Computed values

MeC(NMe)2* + H2O* → MeC(NMe)(NHMe)* + OH* on Co(0001), HMe-amd: N,N'-dimethylacetamidine, Me-amd: N,N'-dimethylacetamidinate by r2SCAN+rVV10//rev-vdW-DF2 (remark: the same calculation in rev-vdW-DF2 missed its lab check) -> activation energy relative to the separately adsorbed reactants 0.36 eV